Calculated properties

1. Sc2V2IrCu (P4/mmm, no. 123): WC density of states within about 0.2 eV of the Fermi level 0.810 states/eV per atom
2. AgNiCu2 (R-3m, no. 166): PBEsol density of states within about 0.2 eV of the Fermi level 0.541 states/eV per atom, mean Fermi velocity 5.397 10⁵ m/s, Drude plasma energy (mean over directions) 6.118 eV, Drude plasma energy (in the basal plane) 6.268 eV, Drude plasma energy (along c) 5.806 eV, resistivity times mean free path, ρλ (mean over directions) 8.179 10⁻¹⁶ Ω m²
3. NbCo2 (Fd-3m, no. 227): PBEsol density of states within about 0.2 eV of the Fermi level 1.563 states/eV per atom
4. TiCoNiSi6 (P3m1), at 7.5 GPa: PBE density of states within about 0.2 eV of the Fermi level 0.250 states/eV per atom
5. SmB5P (P4mm, no. 99), +1.2% uniaxial strain along [001]: PBE density of states within about 0.2 eV of the Fermi level 1.111 states/eV per atom, spin polarisation near the Fermi level 73.01 %, largest spin moment on one atom 5.508 μB, energy relative to the unstrained cell 0.645 meV/atom, uniaxial stress, positive in tension 1.273 GPa
6. MoS2 (P-3m1), on the lattice of MoSe2: optB88-vdW density of states within about 0.2 eV of the Fermi level 0.437 states/eV per atom
7. Ag3In4 (I4/mmm, no. 139), +3% biaxial strain in the (001) plane: PBE+D3(BJ) density of states within about 0.2 eV of the Fermi level 0.345 states/eV per atom
8. PdPtNi2 (P2/m, no. 10), on the lattice of CoPtNi2: PBEsol density of states within about 0.2 eV of the Fermi level 1.449 states/eV per atom, mean Fermi velocity 2.768 10⁵ m/s, spin polarisation near the Fermi level -61.40 %, largest spin moment on one atom 0.757 μB
9. ScRuGe (P-62m, no. 189), -2.4% biaxial strain in the (0001) plane: LAK (remark: doubtful) density of states within about 0.2 eV of the Fermi level 0.283 states/eV per atom, energy relative to the unstrained cell 17.02 meV/atom
10. MoRu (R-3m, no. 166): PBE density of states within about 0.2 eV of the Fermi level 1.058 states/eV per atom, mean Fermi velocity 5.379 10⁵ m/s, energy relative to the P-3m1 structure 8.00 meV/atom
11. Bi2P2S3 (R-3m): RPBE density of states within about 0.2 eV of the Fermi level 0.252 states/eV per atom
12. RuNiTi2 (P4/mmm, no. 123): PBE density of states within about 0.2 eV of the Fermi level 1.043 states/eV per atom, mean Fermi velocity 2.863 10⁵ m/s
13. ScTe (scandium monotelluride) (Fm-3m, no. 225): r2SCAN+SOC density of states within about 0.2 eV of the Fermi level 0.751 states/eV per atom, mean Fermi velocity 5.599 10⁵ m/s
14. Zr2NiZnAl2 (C2/m, no. 12), -3% biaxial strain in the (001) plane, other dimensions held: PBEsol density of states within about 0.2 eV of the Fermi level 0.675 states/eV per atom, energy relative to the unstrained cell 29.54 meV/atom, mean in-plane stress, positive in tension -10.16 GPa
15. Sn2S3Te (P3m1, no. 156), on the lattice of Mo2S3Te: LDA density of states within about 0.2 eV of the Fermi level 0.315 states/eV per atom
16. Ti3VO6 (Pm, no. 6): PBEsol density of states within about 0.2 eV of the Fermi level 0.450 states/eV per atom, spin polarisation near the Fermi level 0.70 %, largest spin moment on one atom 0.230 μB
17. In2CO (R-3m, no. 166): PBE density of states within about 0.2 eV of the Fermi level 0.200 states/eV per atom, mean Fermi velocity 4.829 10⁵ m/s
18. NiCu3Al3 (Cm, no. 8), -2.25% uniaxial strain along [010], other dimensions held: LDA density of states within about 0.2 eV of the Fermi level 0.239 states/eV per atom
19. CaZrPd2Pb (Cmmm), at 2 GPa: PBEsol density of states within about 0.2 eV of the Fermi level 0.505 states/eV per atom
20. Sr2TaSnO6 (P4/mmm), at 5 GPa: PBE density of states within about 0.2 eV of the Fermi level 0.227 states/eV per atom
21. Au2PbSb2 (Cmcm): PBE density of states within about 0.2 eV of the Fermi level 0.534 states/eV per atom
22. TaSi4C5 (P3m1, no. 156): r²SCAN density of states within about 0.2 eV of the Fermi level 0.245 states/eV per atom
23. MnGeSSe (Pmn21, no. 31): LDA density of states within about 0.2 eV of the Fermi level 0.203 states/eV per atom, spin polarisation near the Fermi level 10.09 %, largest spin moment on one atom 4.620 μB
24. BaNaP6 (Cm, no. 8), +2.25% shear strain between [001] and [010]: PBE density of states within about 0.2 eV of the Fermi level 0.189 states/eV per atom, energy relative to the unstrained cell 0.389 meV/atom, shear stress 0.224 GPa
25. CuInTe2 (copper indium telluride) (R-3m, no. 166): PBEsol density of states within about 0.2 eV of the Fermi level 0.608 states/eV per atom, mean Fermi velocity 6.485 10⁵ m/s
26. Ta5Al2C3 (R-3m, no. 166), -2% biaxial strain in the (0001) plane: r²SCAN density of states within about 0.2 eV of the Fermi level 0.140 states/eV per atom, energy relative to the unstrained cell 17.27 meV/atom, mean in-plane stress, positive in tension -10.43 GPa
27. BaCaCd4Sb4 (P2/m): LDA density of states within about 0.2 eV of the Fermi level 0.042 states/eV per atom
28. MoRe3 (P-6m2): PBEsol density of states within about 0.2 eV of the Fermi level 1.010 states/eV per atom, mean Fermi velocity 4.072 10⁵ m/s, energy relative to the Pmm2 structure -6.42 meV/atom
29. Fe4ZnB4Si (Cmmm), spins alternating (001) planes: PW91 density of states within about 0.2 eV of the Fermi level 0.492 states/eV per atom, largest spin moment on one atom 0.936 μB
30. MoPtNi (Imm2, no. 44): PBEsol density of states within about 0.2 eV of the Fermi level 0.671 states/eV per atom, mean Fermi velocity 4.238 10⁵ m/s
31. PtAu (R-3m, no. 166), +0.8% biaxial strain in the (0001) plane: PBEsol density of states within about 0.2 eV of the Fermi level 0.624 states/eV per atom, mean Fermi velocity 5.982 10⁵ m/s, energy relative to the unstrained cell 1.957 meV/atom, mean in-plane stress, positive in tension 2.311 GPa
32. NaTiNBr (R3m, no. 160): PBE density of states within about 0.2 eV of the Fermi level 0.333 states/eV per atom, mean Fermi velocity 1.842 10⁵ m/s, spin polarisation near the Fermi level 51.48 %, largest spin moment on one atom 1.018 μB